Simulation summary

Pt2Sn3 in P63/mmc, Ag substituting for Sn (10-fold site), 5.56% Ag by DFT (r2SCAN) => near-Fermi-level density of states (DOS, window half-width ≈ 0.4 eV) 0.310 states/eV per atom
Ti$_{12}$Zr$_{6}$O in R$\bar{3}$m by r²SCAN+SOC => near-Fermi-level density of states (DOS, window half-width ≈ 0.4 eV) 1.068 states/eV per atom
Cu8In6Sn6Bi3Sb in Pm by MACE-MPA-0 (machine-learned potential) => E$_{mix}$ (ref. Cu$_{4}$In$_{3}$Sn$_{3}$Sb$_{2}$ and Cu$_{4}$In$_{3}$Sn$_{3}$Bi$_{2}$, both R3m) -2.166 meV/atom
La$_{2}$MgGeO$_{6}$ in R$\bar{3}$, Pt$_{Ge}$, 1 in 4 by hybrid DFT (HSE06) => a 5.545 Å, c 13.33 Å, mean dopant–neighbour distance over the 6 closest atoms 1.988 Å, relative change in volume per atom 1.369 %
Al$_{2}$GaSb$_{3}$ in P2, Si$_{Al}$ (site 1 of 3), 1 in 8 by DFT (PBEsol) => computed largest energy gap near the Fermi level 0.322 eV, computed energy gap between occupied and unoccupied states 0.000 eV
Zr$_{5}$HfN$_{3}$ in Cmmm, V$_{Hf}^{0}$, 36-atom cell by DFT (LDA) => near-Fermi-level density of states (DOS, window half-width ≈ 0.4 eV) 0.593 states/eV per atom
Ba8LaYO10 in P4 by SevenNet-0 (machine-learned potential) => E$_{form}$ -2.67 eV/atom
SnMoSe4, Br substituting for Se (next to 2 Mo and 1 Sn) in a sheet, 1 in 24 by SCAN+rVV10 => computed energy gap between occupied and unoccupied states 0.000 eV
AlAu$_{2}$Ca (1 0 0) in Pnma, 3.7 Å film by hybrid DFT (HSE06) (remark: doubtful) => near-Fermi-level density of states (DOS, window half-width ≈ 0.2 eV) 0.479 states/eV per atom
In$_{4}$P$_{2}$AsSb in I$\bar{4}$, Si$_{P}$ (site 1 of 2), 1 in 10 by PET-OMat-S (machine-learned potential) => substitutional energy 1.29 eV
RuPdF$_{6}$ in R$\bar{3}$ by hybrid DFT (HSE06) => net magnetic moment μ 0.50 μB per atom
Y8InGa3O2 in Pm by SevenNet-l3i5 (machine-learned potential) => E$_{form}$ -1.14 eV/atom